First-principles data

Task: estimate the DFT-r2SCAN result for Sr3TiO5 (#140).
Answer: crystal density 4.77 g/cc, decomposition energy ΔEd (compound minus competing phases) 63 meV/atom and E_coh per atom 5.89 eV per atom

Task: estimate the DFT-HSE06 result for cadmium cyanamide (#166).
Answer: total magnetic moment per atom 0.00 μB/atom

Task: estimate the r2SCAN+rVV10 result for ZnIn2SnO6 (#73).
Answer: bulk elastic modulus 171 GPa

Q: What does r2SCAN+rVV10 give for TiMoRe2(211) (#225)?
A: The surface energy per unit area is 3.84 J/m2.

Q: What does the study of adsorption in HSE06+D4 (starting from r2SCAN+rVV10's structures) give for the (0001) surface of Rh3InSnSe2 (R-3m)?
A: The E_ads(H) from HSE06+D4 is -0.78 eV.

Q: What does DFT-r2SCAN give for Zr6Ga2C (#14) (remark: the magnetic order is undecided)?
A: The max. atomic moment is 0.08 μB, the saturation magnetization is 0.07 T and the absolute DOS spin polarization at EF is 17 %.

Q: What does DFT-HSE06 give for LiCd2InS4 (#8)?
A: The calculated minimum vertical gap between the valence and conduction bands is 2.34 eV and the calculated Eg (with SOC) is 2.33 eV.

Task: estimate the r2SCAN+rVV10 result for AgCuHgGeS4 (#82).
Answer: heat of formation -0.33 eV per atom